formula & space group & case & functional & remark & result \\
\hline
CuAu-type InGaAs2 & - & Zr on the Ga site, ordered alloy, lowest-energy configuration for each charge state & DFT-r2SCAN & not checked against measurements & V_rel (q = +1, E_F = VBM) 14.7 Å^3; relaxation volume ΔV_rel of the +1 charge state, Fermi energy at the conduction band edge 30.1 Å^3; strain derivative of the defect formation energy, dE_f/dε, for biaxial tension in the (001) plane, q = +1, E_F at the VBM -116 meV/%; slope of defect formation energy vs. tensile strain, uniaxial stress loading along tetragonal [100], charge +1, Fermi level at VBM -57 meV/% \\
cubic BAs & F-43m & He in an interstitial position, in the lowest-energy configuration along its migration path & DFT-PBEsol & not checked against measurements & relaxation volume in charge state 0 4.5 Å^3 \\
β-Ga2O3 & C2/m & Ga–Mg complex (Ga_i–Mg_Ga), ground-state configuration in each charge state & DD-r2SCAN & not checked against measurements & relaxation volume in charge state 0 23.0 Å^3; slope of the defect formation energy versus biaxial strain in the (001) plane (tensile positive) for charge state 0 -139 meV/%; strain derivative of the defect formation energy under uniaxial tension along [100], charge state 0 -100 meV/% \\
C-type Y2O3 & - & vacancy–Ca complex (V_O–Ca_Y), ground-state configuration in each charge state & DFT-r2SCAN & not checked against measurements & V_rel (q = +1, E_F = VBM) 3.4 Å^3; relaxation volume ΔV_rel of the +1 charge state, Fermi energy at the conduction band edge 7.8 Å^3; biaxial strain coefficient of the defect formation energy ((001) plane, tensile positive), lowest value over all orientations, charge state +1, Fermi energy at the valence-band edge -47 meV/%; upper bound over defect orientations of the formation energy change per unit tensile biaxial strain in the (001) plane, charge +1, Fermi level at VBM -16 meV/%; strain derivative of the defect formation energy for uniaxial stress along [110] (tensile strain positive), charge state +1, E_F at the VBM, minimum over defect orientations -29 meV/%; maximum strain derivative of the defect formation energy over orientations, uniaxial tension along [110], charge state +1, Fermi level at the VBM 3 meV/% \\
cubic GaP & - & Zn–Cd complex (Zn_Ga–Cd_Ga), ground-state configuration in each charge state & DD-r2SCAN & the pair may not be bound; not checked against measurements & V_rel (q = -2, E_F = VBM) 8.9 Å^3; relaxation volume ΔV_rel of the -2 charge state, Fermi energy at the conduction band edge 14.6 Å^3; biaxial strain coefficient of the defect formation energy ((001) plane, tensile positive), lowest value over all orientations, charge state -2, Fermi energy at the valence-band edge -60 meV/%; upper bound over defect orientations of the formation energy change per unit tensile biaxial strain in the (001) plane, charge -2, Fermi level at VBM -52 meV/%; strain derivative of the defect formation energy for uniaxial stress along [110] (tensile strain positive), charge state -2, E_F at the VBM, minimum over defect orientations -29 meV/%; maximum strain derivative of the defect formation energy over orientations, uniaxial tension along [110], charge state -2, Fermi level at the VBM -25 meV/% \\
alpha-Al2O3 & - & H–Hf complex (H_i–Hf_Al), ground-state configuration in each charge state & DFT-r2SCAN & not checked against measurements & V_rel (q = -1, E_F = VBM) 15.1 Å^3; relaxation volume ΔV_rel of the -1 charge state, Fermi energy at the conduction band edge 7.2 Å^3 \\
zinc blende GaAs & F-43m & Zn–As complex (Zn_Ga–As_Ga), ground-state configuration in each charge state & DFT-HSE06 & - & V_rel (q = +1, E_F = VBM) 3.8 Å^3; relaxation volume ΔV_rel of the +1 charge state, Fermi energy at the conduction band edge 22.5 Å^3; biaxial strain coefficient of the defect formation energy ((001) plane, tensile positive), lowest value over all orientations, charge state +1, Fermi energy at the valence-band edge -21 meV/%; upper bound over defect orientations of the formation energy change per unit tensile biaxial strain in the (001) plane, charge +1, Fermi level at VBM -19 meV/%; strain derivative of the defect formation energy for uniaxial stress along [110] (tensile strain positive), charge state +1, E_F at the VBM, minimum over defect orientations -10 meV/%; maximum strain derivative of the defect formation energy over orientations, uniaxial tension along [110], charge state +1, Fermi level at the VBM -9 meV/% \\
rhombohedral LaAlO3 & - & vacancy–F complex (V_La–F_O), ground-state configuration in each charge state & HSEsol & rough, as the host's stress is far from linear; not checked against measurements & relaxation volume in charge state 0 0.0 Å^3 \\